DFT results

| crystal | method | remark | bulk static ε_r of the film material along the surface normal | bulk electronic dielectric constant of the film material normal to the interface |
|---|---|---|---|---|
| SrHfO3(010) [Pnma] deposited on Ir(100) [Fm-3m] | r²SCAN+rVV10 | this method missed its lab check | 29.0 | 4.09 |
| La2O3(0001) [P-3m1] deposited on Ti(0001) [P6_3/mmc] | r²SCAN+rVV10 | this method missed its lab check | 24.9 | 4.42 |
| CaF2(110) [Fm-3m] deposited on W(110) [Im-3m] | r²SCAN+rVV10 | this method missed its lab check | 7.05 | 2.20 |
| P21/c La2SiO5(100) on Fm-3m Cu(110) | r²SCAN+rVV10 | this method missed its lab check | 13.4 | 3.68 |
| P-3m1 La2O3(0001) on Im-3m Ta(111) | r²SCAN+rVV10 | this method missed its lab check | 24.9 | 4.42 |
| HfO2(10-1) [P2_1/c] deposited on NiSi(011) [Pnma] | r²SCAN+rVV10 | this method missed its lab check | 16.1 | 4.43 |
| Fm-3m MgO(100) on P-6m2 WN(10-10) | r²SCAN+rVV10 | this method missed its lab check | 9.38 | 3.01 |
| SiO2(100) [I-42d] deposited on Al(100) [Fm-3m] | r²SCAN+rVV10 | this method missed its lab check | 3.75 | 2.20 |
| Al2O3(100) [C2/m] deposited on SrRuO3(010) [Pnma] | r²SCAN+rVV10 | this method missed its lab check | 8.03 | 3.01 |
| YOF(0001) [R-3m] deposited on Pd(100) [Fm-3m] | r²SCAN+rVV10 | this method missed its lab check | 11.3 | 3.11 |
| SrZrO3(101) [Pnma] deposited on Ru(10-10) [P6_3/mmc] | r²SCAN+rVV10 | this method missed its lab check | 32.9 | 4.27 |
| AlGaN2(010) [Pmc2_1] deposited on Mo(100) [Im-3m] | r²SCAN+rVV10 | this method missed its lab check | 8.62 | 4.74 |
| YAlO3(001) [Pnma] deposited on W(110) [Im-3m] | r²SCAN+rVV10 | this method missed its lab check | 17.1 | 3.94 |
| YF3(101) [Pnma] deposited on Fe(110) [Im-3m] | r²SCAN+rVV10 | this method missed its lab check | 11.8 | 2.56 |
| La2SiO5(100) [P2_1/c] deposited on WSi2(001) [I4/mmm] | r²SCAN+rVV10 | this method missed its lab check | 13.4 | 3.68 |
| R-3m YOF(01-12) on Fm-3m Ag(111) | r²SCAN+rVV10 | this method missed its lab check | 12.1 | 3.31 |
| Si2N2O(010) [Cmc2_1] deposited on phosphorene, which rearranged | r²SCAN+rVV10 | this method missed its lab check | 6.12 | 3.27 |
| Fm-3m BaF2(110) on P42/mnm IrO2(100) | r²SCAN+rVV10 | this method missed its lab check | 7.33 | 2.30 |
| LaLuO3(100) [Pnma] deposited on 1L WSe2 | r²SCAN+rVV10 | this method missed its lab check | 25.0 | 4.44 |
| MgF2(101) [P4_2/mnm] deposited on MoO2(100) [P4_2/mnm] | r²SCAN+rVV10 | this method missed its lab check | 4.72 | 1.98 |
| SrHfO3(001) [Pnma] deposited on Ni(110) [Fm-3m] | r²SCAN+rVV10 | this method missed its lab check | 25.9 | 4.13 |
| TiO2(101) [P4_2/mnm] deposited on Ir(111) [Fm-3m] | r²SCAN+rVV10 | this method missed its lab check | 476 | 7.46 |
| YScO3(100) [Pnma] deposited on Ir(100) [Fm-3m] | r²SCAN+rVV10 | this method missed its lab check | 20.6 | 4.44 |
| ScAlN2(110) [Pmc2_1] deposited on NiAl(110) [Pm-3m] | r²SCAN+rVV10 | this method missed its lab check | 10.3 | 5.37 |
| TiO2(101) [P4_2/mnm] deposited on Pd(111) [Fm-3m] | r²SCAN+rVV10 | this method missed its lab check | 476 | 7.46 |
| LaLuO3(100) [Pnma] deposited on Ag(110) [Fm-3m] | r²SCAN+rVV10 | this method missed its lab check | 25.0 | 4.44 |
| BaZrO3(100) [Pm-3m] deposited on Ru(10-10) [P6_3/mmc] | r²SCAN+rVV10 | this method missed its lab check | 50.1 | 4.51 |
| ZrO2(101) [P4_2/nmc] deposited on NiAl(111) [Pm-3m] | r²SCAN+rVV10 | this method missed its lab check | 49.9 | 5.11 |
| HfSiO4(110) [I4_1/amd] deposited on WC(10-11) [P-6m2] | r²SCAN+rVV10 | this method missed its lab check | 11.4 | 3.66 |
| HfZrO4(101) [P-1] deposited on Pt(100) [Fm-3m] | r²SCAN+rVV10 | this method missed its lab check | 17.3 | 4.57 |
| ZrO2(100) [P4_2/nmc] (distorted by relaxation) deposited on CoSi2(110) [Fm-3m], which rearranged | r²SCAN+rVV10 | this method missed its lab check | 65.0 | 5.29 |